beryllium diphosphide (001) surface (P4_12_12), 12.7 Å thin film | LDA (remark: doubtful: it includes the strain energy of another functional's geometry) | surface energy per unit area 0.96 J/m2
SrAgIn (10-10) surface (P-62m), 20.2 Å thin film | PET-OMAD-S (machine-learned potential) | surface energy per unit area 0.65 J/m2
TiRhCu (110) surface (I4mm), 8.9 Å thin film | HSE03 (remark: doubtful: it includes the strain energy of another functional's geometry) | surface energy per unit area 1.97 J/m2
Ir2Pt (001) surface (Cmcm), 9.6 Å thin film | HSE06 (remark: doubtful: it includes the strain energy of another functional's geometry) | surface energy per unit area 2.88 J/m2
Ta3W2Mo (100) surface (P2/m), 5.6 Å thin film | EAM (force field) | surface energy per unit area 2.85 J/m2
Ti3WAl2C2 (11-20) surface (P3m1), 6.0 Å thin film | r2SCAN+SOC (remark: doubtful: it includes the strain energy of another functional's geometry) | surface energy per unit area 2.65 J/m2
SrGeF6 (Fm-3m), (001) surface, 12.6 Å film | N12 (remark: doubtful: it includes the strain energy of another functional's geometry) | surface energy per unit area 0.28 J/m2
Sc2IrAl (P4/mmm), (110) surface, 9.3 Å film | r2SCAN+rVV10 (remark: doubtful: it includes the strain energy of another functional's geometry) | surface energy per unit area 1.71 J/m2
Zr2AlN (11-20) surface (R-3m), 8.0 Å thin film | PBEsol | surface energy per unit area 2.03 J/m2
Cu4MnTe4 (001) surface (I-42m), 17.7 Å thin film | r2SCAN (remark: doubtful: it includes the strain energy of another functional's geometry) | surface energy per unit area 0.52 J/m2
TiNb2C (10-10) surface (P6_3/mmc), 5.3 Å thin film | r2SCAN | surface energy per unit area 2.52 J/m2
CoCu2Al4 (100) surface (C2/m), 12.5 Å thin film | MACE-MPA-0 (machine-learned potential) | surface energy per unit area 1.09 J/m2